First-principles data

| Compound | Case | Theory | Remark | Result |
|---|---|---|---|---|
| perovskite BaZrO3 with 1 Mg for Zr and 2 Ta for Zr in 8 formula units | lowest arrangement found, stress-free, space group P4/mmm, pseudocubic axes a ≤ b ≤ c, single domain at 0 K and fixed strain | r²SCAN+rVV10 with PBEsol's Born charges and ε∞ | not checked against measurements; its symmetry isn't settled | permittivity between fields of ±1 MV/cm (along c) 48.2; polarization induced by 1 MV/cm (along c) 4.18 μC/cm²; energy density stored at 1 MV/cm (along c) 2.06 J/cm³ |
| (La, Li) co-doped BaZrO₃ perovskite (1 La and 1 Li on Ba sites per 8 f.u.) | lowest-energy config. found, stress = 0, SG Pm, pseudocubic a ≤ b ≤ c, single domain, 0 K, const. strain | r²SCAN+rVV10 with PBEsol's Born charges and ε∞ | not checked against measurements; the cell is polar, so this may be a frozen ferroelectric's response | permittivity between fields of ±1 MV/cm (along c) 78.8; polarization induced by 1 MV/cm (along c, in the stiffer sense) 6.19 μC/cm²; energy density stored at 1 MV/cm (along c, in the stiffer sense) 3.04 J/cm³; polarization induced by 1 MV/cm (along c, in the softer sense) 7.60 μC/cm²; energy density stored at 1 MV/cm (along c, in the softer sense) 3.95 J/cm³ |
| Ruddlesden-Popper Sr5Ti4O13 with 2 Ca for Sr in 2 formula units | lowest arrangement found, stress-free, space group Cc, the ideal Ruddlesden-Popper cell's axes a ≤ b, single domain at 0 K and fixed strain | DFT-PBEsol | the same calculation in r2SCAN+rVV10 missed its lab check; the cell is polar, so this may be a frozen ferroelectric's response | permittivity between fields of ±1 MV/cm (along b) 154; polarization induced by 1 MV/cm (along b, in the stiffer sense) 12.74 μC/cm²; energy density stored at 1 MV/cm (along b, in the stiffer sense) 4.45 J/cm³; polarization induced by 1 MV/cm (along b, in the softer sense) 14.42 μC/cm²; energy density stored at 1 MV/cm (along b, in the softer sense) 5.10 J/cm³ |
| perovskite CaTiO3 with 1 Na for Ca and 1 Nb for Ti in 8 formula units | one quasi-random cell, stress-free, space group P1, pseudocubic axes a ≤ b ≤ c, single domain at 0 K and fixed strain | r²SCAN+rVV10 with PBEsol's Born charges and ε∞ | this method missed its lab check; the perovskite cell's tilts and polarity may come from its cation order; seems to include a switch that may be irreversible; the cell is polar, so this may be a frozen ferroelectric's response; r2SCAN+rVV10 overestimates undoped CaTiO3's permittivity | permittivity between fields of ±1 MV/cm (along b) 162; polarization induced by 1 MV/cm (along b, in the stiffer sense) 12.15 μC/cm²; energy density stored at 1 MV/cm (along b, in the stiffer sense) 4.79 J/cm³ |
| Ba-substituted Ruddlesden-Popper Sr₅Ti₄O₁₃ (2 Ba on Sr sites per 2 f.u.) | lowest arrangement found, stress-free, space group Cm, the ideal Ruddlesden-Popper cell's axes a ≤ b, single domain at 0 K and fixed strain | r²SCAN+rVV10 with PBEsol's Born charges and ε∞ | this method missed its lab check; functionals disagree on whether it's polar; seems to include a switch that may be irreversible; the cell is polar, so this may be a frozen ferroelectric's response | permittivity between fields of ±1 MV/cm (along b) 191; polarization induced by 1 MV/cm (along b, in the stiffer sense) 11.67 μC/cm²; energy density stored at 1 MV/cm (along b, in the stiffer sense) 4.35 J/cm³; polarization induced by 1 MV/cm (along b, in the softer sense) 21.95 μC/cm²; energy density stored at 1 MV/cm (along b, in the softer sense) 4.37 J/cm³ |
| (Bi, Li) co-doped CaTiO₃ perovskite (1 Bi and 1 Li on Ca sites per 8 f.u.) | lowest-energy config. found, stress = 0, SG Pm, pseudocubic a ≤ b ≤ c, single domain, 0 K, const. strain | DFT (LDA) | the same calculation in r2SCAN+rVV10 missed its lab check; the perovskite cell's tilts and polarity may come from its cation order; the cell is polar, so this may be a frozen ferroelectric's response; r2SCAN+rVV10 overestimates undoped CaTiO3's permittivity | permittivity between fields of ±1 MV/cm (along a) 113; polarization induced by 1 MV/cm (along a) 9.93 μC/cm²; energy density stored at 1 MV/cm (along a) 4.78 J/cm³ |
| Pb-substituted Ruddlesden-Popper Sr₄Ti₃O₁₀ (2 Pb on Sr sites per 2 f.u.) | most stable ordering found, relaxed to zero stress, space group P1̄, a ≤ b in the undistorted Ruddlesden-Popper cell, single domain at 0 K, clamped lattice | r²SCAN+rVV10 with PBEsol's Born charges and ε∞ | this method missed its lab check; functionals disagree on whether it's polar | permittivity between fields of ±1 MV/cm (along a) 151; polarization induced by 1 MV/cm (along a) 13.30 μC/cm²; energy density stored at 1 MV/cm (along a) 5.39 J/cm³ |
| rutile TiO₂ supercell (16 formula units) with 1 Y and 1 V substituting for Ti atoms | lowest-energy configuration found, relaxed at zero stress, space group Cm, ideal rutile axes a ≤ b, single domain, clamped, 0 K | DFT-PBEsol | the same calculation in r2SCAN+rVV10 missed its lab check; the rutile cell can't hold a distortion that may lower it; the cell is polar, so this may be a frozen ferroelectric's response; its symmetry isn't settled; undoped rutile TiO2 comes out much too soft | permittivity between fields of ±1 MV/cm (along c) 305; polarization induced by 1 MV/cm (along c, in the stiffer sense) 21.91 μC/cm²; energy density stored at 1 MV/cm (along c, in the stiffer sense) 10.03 J/cm³; polarization induced by 1 MV/cm (along c, in the softer sense) 31.87 μC/cm²; energy density stored at 1 MV/cm (along c, in the softer sense) 15.54 J/cm³ |
| anatase TiO2 with 4 P for Ti and 1 Ti vacancy in 12 formula units | lowest arrangement found, stress-free, space group P1, the ideal anatase cell's axes a ≤ b, single domain at 0 K and fixed strain | DFT-PBEsol | the same calculation in r2SCAN+rVV10 missed its lab check; the anatase cell is partly reconstructed | permittivity between fields of ±1 MV/cm (along b) 29.0; polarization induced by 1 MV/cm (along b, in the stiffer sense) 2.32 μC/cm²; energy density stored at 1 MV/cm (along b, in the stiffer sense) 1.13 J/cm³; polarization induced by 1 MV/cm (along b, in the softer sense) 2.64 μC/cm²; energy density stored at 1 MV/cm (along b, in the softer sense) 1.35 J/cm³ |
| RP Sr₄Ti₃O₁₀ | (001) film clamped to the lattice of LaNiO3, space group Cmce, the ideal Ruddlesden-Popper cell's axes a ≤ b, single domain at 0 K and fixed strain | DFT-PBEsol | the same calculation in r2SCAN+rVV10 missed its lab check; the Ruddlesden-Popper cell can't hold tilts that may lower it | permittivity between fields of ±1 MV/cm (normal to the film) 57.2; polarization induced by 1 MV/cm (normal to the film) 4.97 μC/cm²; energy density stored at 1 MV/cm (normal to the film) 2.46 J/cm³ |
| anatase TiO2 with 2 La for Ti and 1 W for Ti in 8 formula units | lowest arrangement found, stress-free, space group P1, the ideal anatase cell's axes a ≤ b, single domain at 0 K and fixed strain | DFT (LDA) | the same calculation in r2SCAN+rVV10 missed its lab check; the anatase cell is probably only metastable; the anatase cell is partly reconstructed | permittivity between fields of ±1 MV/cm (along a) 24.1; polarization induced by 1 MV/cm (along a, in the stiffer sense) 2.04 μC/cm²; energy density stored at 1 MV/cm (along a, in the stiffer sense) 1.01 J/cm³; polarization induced by 1 MV/cm (along a, in the softer sense) 2.05 μC/cm²; energy density stored at 1 MV/cm (along a, in the softer sense) 1.02 J/cm³ |
| Be-substituted rocksalt ZnO (1 Be_Zn per 16-f.u. cell) | zero-stress R3m structure, apc ≤ bpc ≤ cpc, single domain, fixed strain, T = 0 K | r²SCAN+rVV10 with PBEsol's Born charges and ε∞ | not checked against measurements | permittivity between fields of ±1 MV/cm (along c) 21.9; polarization induced by 1 MV/cm (along c, in the stiffer sense) 1.84 μC/cm²; energy density stored at 1 MV/cm (along c, in the stiffer sense) 0.85 J/cm³; polarization induced by 1 MV/cm (along c, in the softer sense) 1.86 μC/cm²; energy density stored at 1 MV/cm (along c, in the softer sense) 0.98 J/cm³ |